Calculated properties

[r2SCAN] CaRu2Sb2 in I4/mmm, no. 139, 121Sb Mössbauer spectrum: isomer shift against InSb (Sb) = 1.72 mm/s, quadrupole coupling (Sb) = -6.52 mm/s, field gradient Vzz (Sb) = 14.9 ×10²¹ V/m², field gradient's asymmetry (Sb) = 0.00
[r²SCAN+rVV10] Rb8Sb2Po in Immm, no. 71, 121Sb Mössbauer spectrum: isomer shift against InSb (Sb) = 0.93 mm/s, quadrupole coupling (Sb) = 2.38 mm/s, field gradient Vzz (Sb) = -5.43 ×10²¹ V/m², field gradient's asymmetry (Sb) = 0.05
[r2SCAN] Ti5PtSb3 in P6_3/mcm, no. 193, 121Sb Mössbauer spectrum: isomer shift against InSb (Sb) = 1.74 mm/s, quadrupole coupling (Sb) = -1.98 mm/s, field gradient Vzz (Sb) = 4.52 ×10²¹ V/m², field gradient's asymmetry (Sb) = 0.32
[r²SCAN+rVV10] CuZn2SbSe4 in I-42m, no. 121, 121Sb Mössbauer spectrum: isomer shift against InSb (Sb) = -8.02 mm/s, quadrupole coupling (Sb) = 2.35 mm/s, field gradient Vzz (Sb) = -5.37 ×10²¹ V/m², field gradient's asymmetry (Sb) = 0.00